DFT results

* TaWS2Se2, sheet, +1.6% uniaxial strain in its plane, at right angles to a shortest lattice vector, other dimensions held: DFT (r2SCAN) (remark: doubtful) vacuum work function 5.74 eV
* WPI, two-dimensional (2D) nanosheet, same cell size and shape as WPBr: DFT (PBE) (remark: doubtful) vacuum work function 5.24 eV
* Ca2FeO3Cl, two-dimensional (2D) nanosheet, under an in-plane biaxial strain of -1%: DFT (PBE) vacuum work function 4.82 eV
* ZrTiP2Cl2, two-dimensional (2D) nanosheet, under an in-plane biaxial strain of +1%: DFT (PBE) (remark: doubtful) vacuum work function 5.58 eV
* HfSnSe2Te2, sheet, on the lattice of HfTiSe2Te2: DFT (PBE) vacuum work function 4.91 eV
* MoReS4, two-dimensional (2D) nanosheet, under an in-plane biaxial strain of -1.6%: DFT-LDA vacuum work function 4.69 eV
* HfNbS4, two-dimensional (2D) nanosheet, uniaxial Δa/a_0 = +1.2%, with a the shortest lattice vector: DFT (PBEsol) vacuum work function 5.46 eV
* TiReS2Se2, two-dimensional (2D) nanosheet: DFT (PBEsol) (remark: doubtful) vacuum work function 5.74 eV
* HgSiCSe, two-dimensional (2D) nanosheet: DFT (PBE) (remark: doubtful) vacuum work function 4.03 eV
* VNI, sheet: DFT (PBEsol) vacuum work function 4.16 eV
* NiSb2Te4, two-dimensional (2D) nanosheet: DFT (PBE) vacuum work function 4.25 eV
* TaTeSe, two-dimensional (2D) nanosheet: hybrid DFT (HSE06) (remark: doubtful: this k-mesh is coarse for a metal) vacuum work function 5.21 eV